Calculated properties

Crystal & Space group & System & Theory & Result \\
\hline
Ba3P2Se8 & P21/c & O on Se's site, site 4e at 0.12 0.55 0.15, in the growth that favours it most & r2SCAN+rVV10 with HSE06 band edges & midgap formation energy 0.39 eV \\
FeSbSe & P2$_1$/c & I replacing Se, defect formation energy minimized over growth conditions & r2SCAN with HSE06 band edges & midgap formation energy 1.89 eV \\
AlCo$_2$Hf (100) surface & Fm$\bar{3}$m & top layer half a plane of Co, then HfAl & r²SCAN & surface energy σ 2.8 J m⁻² \\
Zr2NiP & P21/m & (10-1) surface, ending in NiP over 2 Zr & r²SCAN & mean in-plane tensile surface stress 1.2 N/m \\